Within DFT-PBEsol, A15 Nb3Pt is found to have a formation energy of -0.4 eV per atom.

MgCdHg2Te4 (space group Pc, #7) (2/2 superlattice) was studied in SevenNet-0+D3(BJ) (machine-learned potential), where its formation energy equals -0.3 eV per atom.